Simulation summary

compound  symmetry  method  strongest Raman line [cm-1]  strongest Raman line percent of area  strongest Raman line efficiency [×10⁻⁹ per cm per sr]  total Raman efficiency [×10⁻⁹ per cm per sr]  mean electronic permittivity
MgHgCd2S4  I-42m  r2SCAN+rVV10 and r2SCAN  53  44  490  1100  5.49
O5 Sn1 Sr2 Zn1  Cmc2_1  r²SCAN  554  24  93  380  3.87
YP3O9  Cc  r²SCAN  1197  18  31  170  2.43
orthorhombic SrCeO3  -  r²SCAN  316  20  180  910  4.76